Calculated properties

RPBE//r²SCAN+rVV10 predicts that the reaction O(surface) + H2S(g) → S(surface) + H2O(g) on initially bare bixbyite In2O3(111), after replacing 10.1 O per nm² by S (1.78 nm² supercell) (remark: not checked against measurements; a rebuilt layer, which a real surface needn't reach) has a cumulative average reaction energy up to this coverage, starting from zero of -0.55 eV and a mean reaction energy between 6.8 nm⁻² and this coverage of -0.26 eV.
CCSD(T)//ωB97X-D3(BJ) gives the gas-phase dissociative electron attachment e⁻ + SiHMe3 → SiHMe2 + CH3⁻ (remark: not checked against measurements) a 0 K thermochemical threshold energy of 3.82 eV.
r2SCAN gives Si-terminated fluorite CoSi2(111) with one surface Co vacancy per cell (cleaved so that the top layer lies 0.77 Å above the next layer, (Co), surface cell of 147 Å²) (remark: not checked against measurements) a k∥-conserving fraction of electron reflection of 0.60 and a R_inter (fraction of electrons reflected into another band) of 0.45.
RPBE//rev-vdW-DF2 gives the reaction Ti(CH3CH(CH3)O)3(CH3C(CH3)O)* → Ti(CH3CH(CH3)O)3* + CH3C(CH3)O* on Al-terminated γ-TiAl(110) (remark: the barrier may be too low, as DFT didn't follow the whole path) an intrinsic activation energy of the surface step, from the adsorbed reactant of 0.93 eV.